At the DFT-r2SCAN level, the (112) facet of intermetallic Rh2NbGa in I4/mmm, no. 139 shows a work function of 4.48 eV.
According to DFT-r2SCAN, the (010) surface of LaZrPt in Pnma has a work function of 3.12 eV.
At the DFT-PBEsol level, the (40-3) facet of Ti8Si (titanium silicide) in C2/m, no. 12 shows a work function of 3.93 eV.
At the DFT-r2SCAN level, the (11-2) facet of intermetallic Pd13Ga5 in C2/m, no. 12 shows a work function of 4.82 eV.
According to r²SCAN+rVV10, the (001) facet of Ni2GeSi in P2_1/m, no. 11 (no spin) has a work function of 4.60 eV.
According to DFT-r2SCAN, the (11-21) facet of intermetallic AcIr3Ga2 in P6/mmm, no. 191 has a work function of 4.08 eV.
According to DFT-r2SCAN, the (010) facet of intermetallic Sc2WRu3 in Cmmm, no. 65 has a work function of 4.00 eV.
At the DFT-r2SCAN level, the (001) facet of Zr3As (zirconium arsenide) in P4_2/n, no. 86 shows a work function of 3.77 eV.
According to DFT-r2SCAN, the (10-12) facet of SrAl2Si2 (strontium aluminum silicide) in P-3m1, no. 164 has a work function of 2.91 eV.
At the DFT-r2SCAN level, the (11-22) facet of intermetallic Zr3Ta2Ga3 in P6_3/mcm, no. 193 shows a work function of 3.93 eV.
At the DFT-r2SCAN level, the (10-12) facet of TiAs (titanium arsenide) in P6_3/mmc, no. 194 shows a work function of 3.59 eV.
According to DFT-r2SCAN, the (011) surface of HfTi2N4 in Cmcm has a work function of 5.66 eV.
According to DFT-r2SCAN, the (331) facet of intermetallic TaNb3 in Fm-3m, no. 225 has a work function of 4.21 eV.
According to DFT-r2SCAN, the (101) facet of Mn5Si (manganese silicide) in C2/m, no. 12 has a work function of 4.09 eV.
At the DFT-r2SCAN level, the (010) surface of Ti3CSb in Cmcm shows a work function of 4.45 eV.
At the DFT-r2SCAN level, the (331) facet of intermetallic LiCu in Fd-3m, no. 227 shows a work function of 3.20 eV.
According to DFT-r2SCAN, the (041) surface of Tb2Ni2Al in Cmmm (no spin) has a work function of 3.41 eV.
At the DFT-r2SCAN level, the (210) facet of A15 W3Si shows a work function of 4.60 eV.
At the RPBE level, the (010) surface of CsZnTl4 in Immm shows a work function of 3.15 eV.
According to r²SCAN+rVV10, the (100) surface of PbOsO3 in Fd-3m has a work function of 4.05 eV.
At the r²SCAN+rVV10 level, the (110) facet of La3TlO (lanthanum thallium oxide) in Pm-3m, no. 221 shows a work function of 2.80 eV.
According to r²SCAN+D4, the (11-20) surface of BiZr4Te3 in P-6m2 has a work function of 3.86 eV.
At the DFT-r2SCAN level, the (20-21) facet of intermetallic SmPd2Al3 in P6/mmm, no. 191 shows a work function of 3.96 eV.
At the DFT-r2SCAN level, the (201) surface of La2MgCu2 in P4/mbm shows a work function of 3.03 eV.